formula	space group	system	theory	result
Cu2Al2TeS3	C2, No. 5	substitutional fluorine on the sulfur site (F_S), Wyckoff position 4c at (0.25, 0.28, 0.74)	r2SCAN with HSE06 band edges	transition level above valence band (+1/-1) 1.83 eV; transition level below conduction band (+1/-1) 0.55 eV
anti-Th3P4-type Y4Sb3 (211)	-	terminated by half a plane of Y over Y and Sb	r2SCAN+rVV10	work function 2.7 eV